DFT results

Within r2SCAN+rVV10, GdThTe6 (Amm2) is found to have an exfoliation energy per unit area of 23.6 meV/Å².